Calculated properties

Formula	System	Theory	Remark	Result
gas-phase dissociative ionization e⁻ + borazine → H5B3N3 (SMILES [B]1NBNBN1) + H⁺ + 2 e⁻	-	CCSD(T)//ωB97X-D3(BJ)	not checked against measurements	0 K thermochemical limit for the reaction 18.20 eV
the transition state for diffusion of N into the Al-terminated θ-CuAl2(001) surface	1.4 N atoms/nm², between its most stable site up to 2.15 Å deep and that 2.15 to 5 Å deep	rev-vdW-DF2	-	vertical position of N above the clean surface's outermost atoms -2.37 Å; nearest N–Al separation 1.89 Å; atoms-in-molecules (AIM) charge of nitrogen -2.35 e
Ru(0001) with a quarter monolayer of atomic oxygen adsorbed at hcp hollows in a (2×2) arrangement	I atom (bonded to Si) of intact adsorbed SiH2I2, adsorbed at a surface density of 0.99 × 10¹⁴ per cm²	r²SCAN ΔSCF on r²SCAN+rVV10 geometries	not checked against measurements; at best metastable, as a reacted form is lower	I 3d5/2 CLS in the initial-state approximation, relative to I bonded to Si in gas-phase SiH₂I₂, after addition of the adsorbate-free slab's work function -0.93 eV
hydrogen-covered (000-1) face of 4H-SiC with bilayer-high surface steps	reaction Cl(g) + H* → HCl(g) (abstraction by a radical) at a surface Si atom at a step's edge, lateral cell area of 2.62 nm²	rev-vdW-DF2//r²SCAN+rVV10	r2SCAN+rVV10 missed its lab check on barriers; a barrierless path may exist; a carrier lies partly on the slab's underside; no saddle was found; the surface has already gained unpaired spins	transition-state energy relative to the adsorbed state 0.55 eV